Within vdW-DF3-opt2, diaspore (AlO(OH)) is found to have a formation enthalpy of -2.48 eV per atom. Measurements on it find a formation enthalpy of -999 kJ/mol (diaspore, 298 K).
SrAuSi3 [I4mm, No. 107] was studied in vdW-DF-cx, where its formation enthalpy equals -0.43 eV per atom.